Crystal & System & Theory & Remark & Shift of the vacuum level by the adsorbate (relative to the adsorbate-free surface) [eV] \\
\hline
hydroxylated (001) face of monoclinic-phase HfO$_{2}$ bearing 7.6 bridging OH groups per square nanometer & adsorbed product of the step O-HfCl3* + H2O → O-HfCl2(OH)* + HCl (earlier: HfCl4 binds at O-H and loses Cl as HCl), adsorbed at an areal density of 0.95/nm² & r²SCAN on r²SCAN+rVV10 geometries & the product may have lower forms & 0.64 \\
non-crystalline SiO$_{2}$ carrying 4.1 OH per nm² of surface & adsorbed product of the step O-Si(OMe)3* + H2O → O-Si(OH)(OMe)2* + MeOH (earlier: Si(OMe)4 binds at O-H and loses OMe as MeOH), adsorbed at an areal density of 0.69/nm² & r²SCAN on r²SCAN+rVV10 geometries & one small patch, and a learned potential made the glass; the surface is metastable, as it has a lower form; the product may have lower forms & 0.12 \\